Task: estimate the DFT-r2SCAN result for SrRu8O20 in P-421m.
Answer: density 5.67 g cm⁻³, energy above the lowest-energy combination of other phases 73 meV atom⁻¹ and atomisation energy per atom 4.95 eV/atom

Task: estimate the DFT-r2SCAN result for Sc4Ti3WN8 in Pmmn.
Answer: average volume per atom 10.3 Å^3/atom

Q: What does r²SCAN+rVV10 give for the neutral Cd vacancy in Hg4Cd5ZnTe2S8 in C2 (in the cadmium-rich limit)?
A: The defect formation enthalpy ΔHf is 3.09 eV.

Q: What does DFT-r2SCAN give for Cd(OH)Cl in P-3m1?
A: The enthalpy of formation is -1.22 eV/atom.
Experiment gives Cd(OH)Cl (P63mc) a formation enthalpy of -119 kcal/mol (298 K).

Q: What does band alignment in G0W0 (on r²SCAN's bands) give for the (100) surface of BaSi2O2N2 in Pbcn (against: ZnO)?
A: The G0W0 conduction band offset relative to ZnO is 6.10 eV, the G0W0 valence band offset (hole barrier) from ZnO is -3.48 eV and the G0W0 limiting barrier height from ZnO is -3.48 eV.

Task: estimate the DFT-r2SCAN result for the (100) surface of ThSiS4 in I41/acd.
Answer: surface energy 0.38 J/m^2

Task: estimate the DFT-r2SCAN result for the (010) surface of CuAu5In in P21/m.
Answer: work function Φ 4.92 eV

Q: What does DFT-r2SCAN give for smithsonite (ZnCO3)?
A: The modulus of rigidity is 58 GPa and the Young's modulus is 153 GPa.

Task: estimate the r²SCAN+rVV10, against HSE06's band edges result for H in an interstitial position in β-SnS.
Answer: ΔE_form(H_i, q = +1) at the VBM 1.21 eV

Q: What does DFT-r2SCAN give for La4Ti3O12 in P-1?
A: The density is 6.11 g cm⁻³, the energy above the lowest-energy combination of other phases is 35 meV atom⁻¹ and the atomisation energy per atom is 6.98 eV/atom.

Task: estimate the r²SCAN+rVV10 result for CsIrTe2 in R-3m.
Answer: enthalpy of formation -0.62 eV/atom

Q: What does DFT-r2SCAN give for CuRu2Br6 in Cm (remark: the magnetic order is undecided)?
A: The net magnetization is 0.11 μB/atom.

Q: What does r²SCANh give for FeAsO3 in C2/m?
A: The calculated bandgap is 3.34 eV.

Q: What does DFT-r2SCAN give for TcSn16Ge8Si7 in P-4?
A: The net magnetization is 0.09 μB/atom.

Task: estimate the r²SCAN+rVV10 result for MgCoGa4 in Pmma.
Answer: bulk elastic modulus 95 GPa

Task: estimate the DFT-r2SCAN result for the (310) surface of Ca4Ru6O19 in I23 (remark: may be polar).
Answer: surface energy 1.06 J/m^2